DFT results

Q: What does r2SCAN give for monoclinic InCd2CuSe4 (Cm, #8) (+2% biaxial strain in the (010) plane)?
A: The lattice constant a is 15.98 Å, the lattice constant b is 4.142 Å, the lattice constant c is 7.438 Å, the density is 5.479 g/cm³, the mean distance to the nearest neighbour is 2.549 Å and the shortest distance from Cd to its first shell of neighbours is 2.613 Å.

Q: What does r2SCAN give for tetragonal NiHf3 (P4/mmm, #123)?
A: The volume is 18.8 Å³ per atom.